Simulation summary

formula  space group  system  functional  remark  result
hydroxylated α-cristobalite SiO2(101) (single silanols, 4.9 OH/nm²)  -  reaction O-AlEt2* + H2 → O-AlHEt* + C2H6 (co-reactant's ligand exchange; following O-H* + AlEt3 → O-AlEt2* + C2H6; the grafted Al is bonded to one O and one OH of the surface), cell area 1.63 nm²  HSE06-D3(BJ)//r²SCAN+rVV10  not checked against measurements; includes a rearrangement after desorption  volatile by-product desorption energy -0.31 eV
solid Zn2(C17H32N3)2(Et)2 (C17H32N3 has SMILES CCN(CC)C(=NC1CCCCC1)[N-]C1CCCCC1)  -  molecular crystal, space group P-1  PBE0-D4//rev-vdW-DF2  the same calculation in rev-vdW-DF2 missed its lab check on differences between like compounds; melting and decomposition are ignored; this method overstates metal-organics' vapor pressures, on average over tenfold; a very soft mode may overstate the entropy and pressure  decadic logarithm of the saturation pressure p_sat in Pa at 25 °C -3.9; decadic logarithm of the saturation pressure p_sat in Pa at 125 °C 2.4; decadic logarithm of the saturation pressure p_sat in Pa at 175 °C 4.4; decadic logarithm of the saturation pressure p_sat in Pa at 225 °C 6.1; temperature at which the vapour pressure of the solid reaches 1 Torr 393 K
bare Ti(0001) surface  -  surface Ti atom (bonded to H and 9 Ti; 0.1 Å below the adsorbate-free surface's top heavy atom) beside reacted iPrOH (split into C3H7O (on Ti) and H (on Ti)), θ = 0.84 nm⁻²  r²SCAN ΔSCF on r²SCAN+rVV10 geometries  its lab check passed, but had no case like this; other products may be lower  Ti 2p3/2 binding energy (referenced to the Fermi level, calibrated to one measured line) 453.60 eV; Ti 2p3/2 binding energy shift relative to the substrate peak -0.13 eV; Ti 2p3/2 CLS in the initial-state approximation, relative to the substrate peak -0.04 eV; final-state relaxation term in BE(Ti 2p3/2) − BE(substrate Ti 2p3/2) -0.09 eV
zinc-blende boron arsenide  -  iron interstitial defect, charge state +1, 3 unpaired electrons, free-carrier scattering neglected  PBEsol (partly with r²SCAN force constants) + T-matrix and Boltzmann transport  the same calculation in r2SCAN missed its lab check on dopants that give free carriers; leaves out scattering by the defect's spin or reorientation; rough, as its electronic state depends on the k-points; sensitive to a small gap between the defect's levels  phonon thermal conductivity at 300 K and a defect density of 1 × 10¹⁷ cm⁻³ 1220 W m-1 K-1; lattice thermal conductivity κ_L (300 K, 1e18 defects/cm³) 1010 W m-1 K-1; lattice thermal conductivity κ_l (300 K, 1e19 defects/cm³) 433 W m-1 K-1; lattice thermal conductivity at 300 K for a defect concentration of 1 × 10²⁰ cm⁻³ 133 W m-1 K-1; κ_lat(300 K) at a defect concentration of 1×10²¹ cm⁻³ 56.0 W m-1 K-1
Al(N(CH3)2)2(acac) adsorbed on Al/Cu-terminated η2-CuAl(001) (axes b < c < a)  -  acac: acetylacetonate  rev-vdW-DF2  this method missed its lab check on binding energies  adsorption Gibbs free energy ΔG_ads(T, p) at T = 200 °C and p = 10 Pa, harmonic approximation -1.42 eV; adsorption Gibbs free energy ΔG_ads(T, p) at T = 300 °C and p = 10 Pa, harmonic approximation -1.06 eV; adsorption Gibbs free energy ΔG_ads(T, p) at T = 400 °C and p = 10 Pa, harmonic approximation -0.70 eV
non-crystalline Ga-Zn oxide of metal composition Ga:Zn = 1:5  -  O atom (neighbours Ga at 1.91 Å (which has 3 O), Zn at 2.00 Å (4 O), Zn at 2.00 Å (4 O), Zn at 2.17 Å (4 O); 2.48 Å from the defect) at an O vacancy (charge 0; the missing O was bonded to 1 Ga and 3 Zn; nearest metals Ga at 1.4 Å, Zn at 1.7 Å, Zn at 2.0 Å, Zn at 2.3 Å and Zn at 3.4 Å), 1 eV broadening applied, energy calibrant: measured ZnO peak  LAK with a full core hole on r²SCAN geometries  such values missed their lab check; a learned potential made the glass  photon energy at which the O K-edge absorption cross section first reaches 0.25 Mb 532.14 eV; E_centroid (O K-edge XAS, 528–548 eV) 538.46 eV; oxygen K-edge absorption peak energy (1st of 2 peaks) 535.1 eV; photon energy of O K-edge absorption peak 2 of 2 539.4 eV
a-InGaZnO4 with 6.9 surface OH sites per nm²  -  band of the Al-O stretch of OH bonded to Al (mixed with the skeletal bend at Ga bonded to five O; the lower in wavenumber of 2 such; one mode per cell) at the reacting site after the step O-AlMe(OiPr)* + H2O → O-Al(OH)(OiPr)* + CH4 (earlier: AlMe2(OiPr) monomer binds at O-H and loses Me as CH4), 1.2 nm² surface cell  PBEsol  not checked against measurements; one small patch, and a learned potential made the glass; the product may have lower forms; rough, from few k-points  infrared intensity per cell, sum of the two in-plane polarizations 120 km/mol
β-Si3N4(0001) surface with 6.0 NH2 and 6.0 NH groups per nm²  -  etch step (*N)SiF3 + HF(g) → *NH + SiF4(g) (HF breaking the last Si-N back bond; once the site has reacted with 2 HF; the site also has a dative bond), 1.50 nm² supercell  rev-vdW-DF2//r²SCAN+rVV10  not checked against measurements; other bonds change too; the by-product is still bonded; the reference surface relaxed to a lower form  E(adsorbed products) − E(separated reactants) -1.26 eV; ΔE_des of the gaseous product 0.64 eV
the reaction SiH3CH3* → CH3* + SiH3* on Si-terminated tetragonal MoSi2(112) precovered with 6.5 CH3 per nm²  -  1.24 nm² cell  RPBE//rev-vdW-DF2  the surface itself rearranges; the layer rearranges into a higher form than its reference, and a lower one may exist; the layer has a lower arrangement that the search missed; the barrier may be far too high, as the path may not begin at the reactant's lowest pose; counts from the reactant's rearranged layer; the top may be too high, as its layer is in a higher form than the reactant's; may include a further rebuilding of the surface  reverse reaction barrier with respect to separately adsorbed products 2.13 eV
formation of acac* and Si(CH3)3* from Si(CH3)3(OC(CH3)(CHC(CH3)(O)))* on the (111) surface of copper  -  acac: acetylacetonate  r²SCAN+rVV10//rev-vdW-DF2  not checked against measurements  energy change of the surface reaction, each species adsorbed on its own 0.24 eV
amorphous indium gallium zinc oxide with an atomic ratio of In:Ga:Zn = 3:2:1  -  O atom (bonded to 2 In and 1 Ga; 3.00 Å from the defect) at an O vacancy holding one H (charge -1; as H on metal; the missing O was bonded to 2 In and 1 Ga; nearest metals In at 1.9 Å, In at 2.1 Å, Ga at 2.4 Å, Ga at 3.3 Å and Ga at 3.4 Å)  HSE06 on r²SCAN geometries  such values missed their lab check; a learned potential made the glass; it may ionize in a larger cell; metals trap two of the electrons, and in HSE06 such forms are almost never as stable as charge +1  ¹⁷O NMR quadrupolar coupling parameter C_Q 5.46 MHz
the reaction H2* → 2 H* on Al-terminated θ-CuAl2(001) precovered with 4.8 N(CH3)2 per nm²  -  1.46 nm² cell  r²SCAN+rVV10//rev-vdW-DF2  not checked against measurements; the surface itself rearranges; the search may have missed a lower arrangement of the layer  energy change of the surface reaction, each species adsorbed on its own -0.03 eV
pre-reactive complex for the protonolysis reaction Ti(OH)3Cl + H2O → Ti(OH)4 + HCl in the gas phase  -  singlet spin state  r²SCAN-D4//ωB97X-D3(BJ)  not checked against measurements  H(298 K) − ΣH(free reactants, 298 K) -39.6 kJ mol⁻¹
gaseous GaCl2(dmp)  -  name: dichloro(3-dimethylaminopropyl)gallium  binary-encounter-Bethe (BEB) theory on G0W0 levels//ωB97X-D3(BJ)  not checked against measurements  electron energy at the peak of the ionisation cross section 73 eV
N2H4 adsorbed on Ru(10-15) precovered with 8.9 NH per nm²  -  1.35 nm² cell  rev-vdW-DF2  -  smallest bond length between N of the adsorbate and Ru of the surface 2.21 angstrom; d_max(N-H) within the adsorbate 1.04 angstrom; N–N bond length in the adsorbate 1.46 angstrom
c-silicon  -  complex of gold at a substitutional site and sulfur at a substitutional site, spin-polarized, total moment 1 μB at charge state 0 and 0 μB at charge state -1  DD-r²SCAN  such values missed their lab check  vertical absorption energy for exciting an electron from the defect at charge -1 to the conduction band 0.31 eV; vertical emission energy for recombination of a valence band hole with the defect in charge state -1 0.84 eV; E_opt (vertical), hole photoionization to the valence band from charge 0 1.11 eV
bare TiN(100)  -  surface Ti atom (bonded to 5 N, and to N of the adsorbate; 0.1 Å below the adsorbate-free surface's top heavy atom) beside the adsorbed product of the step SiH2(NHtBu)2 → SiH2(NHtBu)* + NHtBu*, coverage 0.86 per nm²  PBEsol ΔSCF on r²SCAN+rVV10 geometries  its lab check passed, but had no case like this; the program warned about the relaxation's electronic state; its calibration, in a metal, may not carry over; the product may have lower forms  Ti 2p3/2 binding energy (referenced to the Fermi level, calibrated to one measured line) 454.74 eV
SiH2(NHtBu)2 adsorbed on bare Si0.5Ge0.5(100), with buckled dimers (p(2×2))  -  undissociated, 0.41 molecules/nm²  ωB97M-V//r²SCAN+rVV10  the same calculation in r2SCAN+rVV10 missed its lab check; one random arrangement of the alloy; at best metastable, as a reacted form is lower in r2SCAN+rVV10  binding energy to the surface (negative if bound) -1.82 eV
Ta (tantalum)  Im-3m, cubic  Ag randomly substituted for Ta, defect-to-lattice-site ratio 3.0:100  LDA on PBEsol geometries  -  electronic density of states at the Fermi energy, N(E_F) 1.1 states/(eV atom)
monoclinic hafnium oxide  -  complex of a lutetium atom occupying a hafnium lattice site and an yttrium atom occupying a hafnium lattice site, charge -1, spin 1/2, about C1 symmetry, nucleus: O with 2 Hf at 2.00 to 2.09 Å and 1 Lu at 2.16 Å, 2.78 Å from the atom with the most spin  DD-PBE0 on HSE06 geometries  this charge is never the stable one  isotropic hyperfine parameter a for ¹⁷O -7.38 MHz; A_dip(¹⁷O) (A∥ = A_iso + 2A_dip) -6.57 MHz; ¹⁷O C_Q 1.15 MHz; Voronoi atomic spin population ρ 0.037 electrons
N-incorporated SiO2 on Si(110)  -  N dangling bond (backed by two Si) with O in place of the N (charge 0; 0.1 Å into the amorphous SiO2 from the interface; nearest its centre are O at 0.0 Å, Si at 1.6 Å and Si at 1.6 Å) in a stack  PBEsol on HSE06 geometries  atoms' shifts narrowly missed their lab check; one small model of the interface  change in Si 2p binding energy on introducing the defect (initial-state model, 2-atom average at 3.1 Å from the defect centre) 0.04 eV; O 1s ΔBE due to the defect (initial state, single atom, r = 3.4 Å from the defect centre) -0.08 eV; Si 2p ΔBE due to the defect (initial state, single atom, r = 3.4 Å from the defect centre) 0.04 eV; change in Si 2p binding energy on introducing the defect (initial-state model, 2-atom average at 3.6 Å from the defect centre) 0.02 eV; O 1s ΔBE due to the defect (initial state, single atom, r = 3.7 Å from the defect centre) 0.03 eV; defect-induced Si 2p core-level binding energy shift (initial-state approximation, single atom at 3.8 Å from the defect centre, lower-valued of 2 groups there) -0.16 eV
the aqueous cleavage of the Ga-O bond of Ga(OH)2(H2O)-OIn(OH)2(H2O) (a cluster model of an oxide of In, Ga, Zn or Sn, such as IGZO or ITO) by HF with H3O⁺  -  3 further explicit waters, etchant at 1 mol/L, its parts already together, a path on which the metal first binds the new group  ωB97M-V/SMD//B3LYP-D4  this method missed its lab check; includes the metal's uptake of water; the metal may hold too few waters; forms with a further bridge, which can be much lower, were left out  Gibbs free energy of association of the separated reactants into the reactant complex at 25 °C -118.0 kJ mol⁻¹; activation free energy from the separated reactants to the first transition state (Ga–F bond formation) at 25 °C -94.1 kJ mol⁻¹; Gibbs energy with respect to the infinitely separated reactants of the intermediate with the bond intact and a new group other than water coordinated to the metal at 25 °C -120.5 kJ mol⁻¹; Gibbs free energy change ΔG on going from the separated reactants to the second TS (Ga–O scission) at 25 °C -91.4 kJ mol⁻¹; ΔG of the product complex vs. separated reactants (25 °C) -111.7 kJ mol⁻¹
monoclinic zirconia  -  complex of a chlorine atom occupying an oxygen lattice site and a lanthanum atom occupying a zirconium lattice site, charge +1, spin 1/2, on the O site with 3 Zr at a mean 2.09 Å, about C1 symmetry, nucleus: Zr with 6 O at 2.04 to 2.23 Å and 1 Cl at 2.60 Å, 4.94 Å from the atom with the most spin  DD-PBE0 on HSE06 geometries  this charge is never the stable one; the isotropic part lacks core polarization  b(⁹¹Zr) (axial hf coupling, A∥ = a + 2b) -3.54 MHz
NiSi2 (nickel disilicide)  Fm-3m, cubic  beryllium interstitial defect  RPBE on r²SCAN geometries  not checked against measurements  heat of solution of Be from bulk beryllium 2.27 eV